Calculated properties

| Formula | Space group | Functional | Bandgap (r2SCAN, SOC included) [eV] |
|---|---|---|---|
| As$_2$Ge$_2$Se$_5$ | P-3m1 | r²SCAN + SOC | 0.53 |